DFT results

We ran DFT (r2SCAN) on NaCl-type GdS and found that its DOS near EF (about ±0.4 eV) is 0.463 states/eV per atom and its highest spin moment of any atom is 6.816 μ_B. When Si₃C₂Ge (Cm) (-0.8% biaxial strain in the (001) plane) is calculated with DFT (PBEsol), the DOS near EF (about ±0.4 eV) is 0.148 states/eV per atom and the mean in-plane stress (negative in compression) is -2.297 GPa. We ran r2SCAN+rVV10 on LaIr3 (R-3m) and found that its DOS near EF (about ±0.4 eV) is 0.823 states/eV per atom. When pyrite FeSe₂ is calculated with DFT (PBEsol) (remark: doubtful), the DOS near EF (about ±0.4 eV) is 0.181 states/eV per atom. When B3N2P (P3m1) is calculated with DFT (PBEsol), the DOS near EF (about ±0.4 eV) is 0.068 states/eV per atom. We ran LAK on Ta₆C₅ (C2/m) (on the lattice of Mo6C5) and found that its DOS near EF (about ±0.4 eV) is 0.278 states/eV per atom. We ran DFT-LDA on NbW₃S₈ (Imm2) (-1% biaxial strain in the (010) plane) and found that its DOS near EF (about ±0.4 eV) is 0.272 states/eV per atom. When NbZr₃O₈ (I4/mmm) (at 1.5 GPa) is calculated with DFT (PBEsol), the DOS near EF (about ±0.4 eV) is 0.331 states/eV per atom. We ran vdW-DF-C09 on W₂MoVS₈ (Pmm2) (-1% uniaxial strain along [001]) and found that its DOS near EF (about ±0.4 eV) is 0.241 states/eV per atom. We ran LAK on AuAg₁₂In₃ (Pmmm) and found that its DOS near EF (about ±0.4 eV) is 0.276 states/eV per atom. We ran DFT (PBE) on W₂CrO₉ (P4/mmm) and found that its DOS near EF (about ±0.4 eV) is 0.350 states/eV per atom and its highest spin moment of any atom is 0.000 μ_B. We ran DFT (PBEsol) on CuZn₅O₆ (P3m1) (+0.75% shear strain between [11-20] and [0001]) (remark: doubtful) and found that its DOS near EF (about ±0.4 eV) is 0.244 states/eV per atom and its electron spin polarization in an energy window around EF is -23.46 %. When La₅Bi₃ (P6₃/mcm) is calculated with DFT (PBEsol), the DOS near EF (about ±0.4 eV) is 1.036 states/eV per atom. When vesignieite BaH₂Cu₃V₂O₁₀ (C2/m) (+2% biaxial strain in the (010) plane) is calculated with DFT (PBEsol), the DOS near EF (about ±0.4 eV) is 0.410 states/eV per atom, the E(ε) − E(0) is 4.126 meV per atom and the mean in-plane stress (negative in compression) is 2.869 GPa. We ran DFT (PBEsol) on Si₁₁C (Pm) (-0.5% biaxial strain in the (001) plane) and found that its DOS near EF (about ±0.4 eV) is 0.074 states/eV per atom. When Au₉Ag₂PdIn₃ (P3m1) is calculated with DFT (PBE), the DOS near EF (about ±0.4 eV) is 0.339 states/eV per atom.